DFT results

With r2SCAN+rVV10, we obtain for the reaction SiH2I2(g) → SiH2I* + I* (dissociative adsorption; SiH2I goes to the Ge rest atom and I to the Ge adatom) at an adatom and the nearest rest atom (bare Ge and bare Ge) on clean germanium (111) surface with a 2×2 array of adatoms (lateral cell area of 1.66 nm²) a Si-Ge bond length of the newly formed bond in the product of 2.38 Å and an I-Ge bond length of the newly formed bond in the product of 2.58 Å.